r2SCAN ΔSCF on HSE06+D3(BJ) geometries run on a-HfO2/1L-WS2 heterostructure, S atom (bonded to 3 W at 2.38 to 2.39 Å; 3.0 Å from the defect's centre; 1.6 Å into the monolayer WS2 from the interface) at an O dangling bond (backed by two Hf) with Cl in place of the O (charge 0; 1.0 Å into the amorphous HfO2 from the interface) in a stack (remark: atoms' shifts narrowly missed their lab check; one small model of the interface) finished: S 2p core-level shift (CLS) referenced to the same atom in the defect-free cell = -0.12 eV
r2SCAN ΔSCF run on Si, S-Pt pair (S_Si–Pt_Si), charge -2, atom: S with 2 Si at 2.10 to 2.11 Å, part of the defect (remark: such values missed their lab check, which had only other elements; one k-point can split like atoms by about 0.3 eV; less sure, as charge may have moved towards the hole) finished: S 2p core-level binding energy shift relative to substitutional S on the Si site in charge state 0 = -1.83 eV, final-state relaxation contribution to the S 2p BE shift (reference: S on the Si sublattice at charge 0) = 0.41 eV
PBEsol ΔSCF on r2SCAN geometries run on 4H-CSi, O-S pair (O_i–S_C), 4H polytype, charge 0, on the C site with 4 Si at 1.89 Å, atom: S with 4 Si at 2.07 to 2.27 Å and 1 O at 2.29 Å, part of the defect (remark: such values missed their lab check, which had only other elements) finished: S 2p core-level binding energy shift relative to substitutional S on the C site in charge state +2 = -1.57 eV
r2SCAN ΔSCF run on C (Fd-3m), S-S pair (S_C–S_C), charge -2, atom: S with 7 C at 1.67 to 2.11 Å and 1 S at 2.34 Å, part of the defect (remark: such values missed their lab check, which had only other elements; one k-point can split like atoms by about 0.3 eV) finished: S 2p core-level binding energy shift relative to substitutional S on the C site in charge state +2 = -7.79 eV, S 2p BE shift due to initial-state effects, relative to the S-on-C defect at q = +2 = -7.31 eV, final-state relaxation contribution to the S 2p BE shift (reference: S on the C sublattice at charge +2) = -0.48 eV